compound, symmetry, system, functional, result
monoclinic Sn₂ZrSSe₅, #8, "S-site N, 25% N doping", HSE06+D3(BJ), computed gap between filled and empty levels 0.000 eV
hexagonal AlNiGd, #189, -, GGA-PBEsol, lowest optical phonon at the zone centre (negative if imaginary) 93.42 cm⁻¹